Computed values

- orthorhombic Ag₄GaNaO₄ (I222, no. 23): a learned potential, which relaxed it where DFT didn't volume of the structure optimised with an ML potential alone 17.43 Å3/atom, formation energy after relaxation with a machine-learned potential only -0.716 eV/atom, distance to the convex hull for the structure optimised solely with a machine-learnt potential 209 meV/atom
- cubic TeTi₃ (Pm3̄m, no. 221): a learned potential, which relaxed it where DFT didn't volume of the structure optimised with an ML potential alone 17.48 Å3/atom, formation energy after relaxation with a machine-learned potential only -0.309 eV/atom, distance to the convex hull for the structure optimised solely with a machine-learnt potential 118 meV/atom
- rhombohedral AgF₆K₂Tl (R3, no. 146): the learned potential PET-MAD, at its own relaxed structure and not DFT's volume of the structure optimised with an ML potential alone 18.22 Å3/atom, formation energy after relaxation with a machine-learned potential only -2.282 eV/atom, distance to the convex hull for the structure optimised solely with a machine-learnt potential 49 meV/atom
- rhombohedral CsTl₇ (R3̄m, no. 166): a learned potential, which relaxed it where DFT didn't volume of the structure optimised with an ML potential alone 32.30 Å3/atom, formation energy after relaxation with a machine-learned potential only -0.016 eV/atom, distance to the convex hull for the structure optimised solely with a machine-learnt potential 51 meV/atom